Within DFT (PBEsol), Ag2H2OS (Pm) is found to have a volume of 13.8 Å³/atom.